{"formula": "KNaI2", "sg": "R-3m", "case": "(11-20) surface plane, 4.7 Å thick film", "xc": "DFT-PBEsol", "surface formation energy [J m-2]": 0.16}